At the r²SCAN+rVV10 level, Ag2HgSiTe4 in #121 shows a mass per unit volume of 6.40 g cm⁻³, a signed distance to the hull of all other phases (positive above) of 15 meV per atom and an energy of cohesion of 2.84 eV per atom.

According to Boltzmann equation in r²SCAN, CaPbTe2 in #123 has a wave-like tunneling fraction of the lattice thermal conductivity at 300 K from the Boltzmann transport equation with r2SCAN of 4.44 %, a max/min LTC anisotropy at 300 K (DFT-r2SCAN + BTE) of 1.09, a r2SCAN BTE phonon thermal conductivity κ_ph in the direction of poorest heat conduction at 300 K of 2.22 W/(m·K), an average frequency-normalised phonon broadening at 300 K at the r2SCAN level of 4.0 % and an average κ_L (r2SCAN, 300 K) of 2.28 W/(m·K).

At the a model fitted to full electron-phonon transport (PBEsol, on bands fitted to HSE06's) level, calcite-type ScBO3 in #167 shows an n-type PF_max (averaged over directions, model fitted to full electron-phonon matrix elements) of 11 μW/(cm K²).

According to r²SCAN+rVV10, AgGaTeS in #9 has a compression modulus of 58 GPa.